Calculated properties

We ran GGA-PBEsol on Al2Sn2Sr3 (Immm) (under biaxial strain of +4.5% in the (001) plane) and found that its DOS within ~0.2 eV of EF is 0.329 states/eV per atom, its energy difference ΔE with respect to the unstrained lattice is 29.75 meV atom⁻¹ and its average of the two in-plane principal stresses (tension taken as positive) is 3.148 GPa. We ran r2SCAN+rVV10 on ordered In2S1.5Te1.5 (C2/m) (under biaxial strain of -2% in the (100) plane) and found that its DOS within ~0.2 eV of EF is 0.122 states/eV per atom, its energy difference ΔE with respect to the unstrained lattice is 7.177 meV atom⁻¹ and its average of the two in-plane principal stresses (tension taken as positive) is -2.086 GPa.